Calculated properties

According to r2SCAN meta-GGA, a Zn-for-Al substitution in tetragonal Pt$_2$PdAl (P4/mbm) (1 in 8) has a unit-cell parameter a of 5.336 Å, a unit-cell edge length c of 4.159 Å, an avg. dopant–NN distance (8 neighbors) of 2.616 Å and a change in average atomic volume of 0.050 %.